Simulation summary

NbMoHfC (P-6m2)
functional: r2SCAN
remark: without LO-TO splitting
highest phonon wavenumber at q = 0 (without LO–TO splitting): 610 cm⁻¹